Simulation summary

Hf₀.₅Zr₀.₅O₂:Sr (Pca2₁, 3.12% cation-site substitution, 1.56% of O sites vacant for charge balance), (001) film at +1% biaxial strain, one quasi-random Zr16Hf15SrO63 cell, single domain, axis 1 the long one and 3 along the polarization as counted from fluorite
functional: r²SCAN+rVV10
remark: not checked against measurements
piezoelectric constant e33: -1.77 C/m²
piezoelectric constant e31: -2.01 C/m²
piezoelectric constant e32: -1.81 C/m²
piezoelectric constant e15: -0.37 C/m²
piezoelectric constant e24: 0.53 C/m²

polar orthorhombic (Pca21) ZrO₂ with 12.5% Ge on the cation sites, the dopants clustered on neighbouring sites, stress-free, Zr28Ge4O64 cell, single domain, axis 1 the long one and 3 along the polarization as counted from fluorite
functional: HSE06
remark: not checked against measurements
piezoelectric constant e33: -1.88 C/m²
piezoelectric constant e31: -2.40 C/m²
piezoelectric constant e32: -1.70 C/m²
piezoelectric constant e15: -0.51 C/m²
piezoelectric constant e24: 0.51 C/m²

polar orthorhombic ZrO₂ (space group Pca2_1) with 3.12% of the cations replaced by Mg and 3.12% by Mo, stress-free, one quasi-random Zr30MgMoO64 cell, single domain, axis 1 the long one and 3 along the polarization as counted from fluorite
functional: LDA
remark: not checked against measurements
piezoelectric constant e33: -1.85 C/m²
piezoelectric constant e31: -1.56 C/m²
piezoelectric constant e32: -1.80 C/m²
piezoelectric constant e15: -0.23 C/m²
piezoelectric constant e24: 0.80 C/m²

polar orthorhombic ZrO₂ (space group Pca2_1) with 6.25% of the cations replaced by Al and 3.12% by W, stress-free, one quasi-random Zr29Al2WO64 cell, single domain, axis 1 the long one and 3 along the polarization as counted from fluorite
functional: r2SCAN
remark: not checked against measurements
piezoelectric constant e33: -2.14 C/m²
piezoelectric constant e31: -2.70 C/m²
piezoelectric constant e32: -2.32 C/m²
piezoelectric constant e15: -0.44 C/m²
piezoelectric constant e24: 0.93 C/m²

polar orthorhombic (Pca21) ZrO2 with Sr on 3.12% of the cation sites and Mo on 3.12% of the cation sites, stress-free, one quasi-random Zr30SrMoO64 cell, single domain, axis 1 the long one and 3 along the polarization as counted from fluorite
functional: r²SCAN+rVV10
remark: not checked against measurements
piezoelectric constant e33: -1.99 C/m²
piezoelectric constant e31: -2.57 C/m²
piezoelectric constant e32: -2.18 C/m²
piezoelectric constant e15: -0.32 C/m²
piezoelectric constant e24: 0.81 C/m²

polar orthorhombic (Pca21) ZrO₂ with Ce on 3.12% of the cation sites, stress-free, one quasi-random Zr31CeO64 cell, single domain, axis 1 the long one and 3 along the polarization as counted from fluorite
functional: r2SCAN
remark: not checked against measurements
piezoelectric constant e33: -1.54 C/m²
piezoelectric constant e31: -1.93 C/m²
piezoelectric constant e32: -1.91 C/m²
piezoelectric constant e15: -0.29 C/m²
piezoelectric constant e24: 0.73 C/m²

polar Pca2₁ ZrO₂ with anion-site N at 6.25% and charge-compensating O vacancies at 3.12% of the O sites, stress-free, Zr32O58N4 cell, single domain, axis 1 the long one and 3 along the polarization as counted from fluorite
functional: r²SCAN+rVV10
remark: not checked against measurements; the polar phase is strongly distorted; a more distorted form of the stress-free polar phase is lower
piezoelectric constant e33: -0.40 C/m²
piezoelectric constant e31: -0.49 C/m²
piezoelectric constant e32: -0.93 C/m²
piezoelectric constant e15: 0.10 C/m²
piezoelectric constant e24: 1.02 C/m²

polar orthorhombic (Pca21) Hf0.5Zr0.5O2 with La on 12.5% of the cation sites and compensating vacancies on 3.12% of the O sites, (111) film at 0% biaxial strain, one quasi-random Hf14Zr14La4O62 cell, single domain, axis 1 the long one and 3 along the polarization as counted from fluorite
functional: PBEsol
remark: not checked against measurements; functionals disagree widely
piezoelectric constant e33: -0.45 C/m²